r2SCAN+rVV10 gives an individual W adatom on Al(111) at +1.5% (tensile) in-plane biaxial strain a distance to the closest Al atom at the transition state for the easiest surface hop of 2.41 Å, an adatom z coordinate at the saddle point of the easiest hop, with the clean surface's topmost atom at z = 0 of 1.58 Å and a Hirshfeld spin moment (absolute value) of the diffusing adatom at the top of the lowest hopping barrier of 2.01 Bohr magnetons.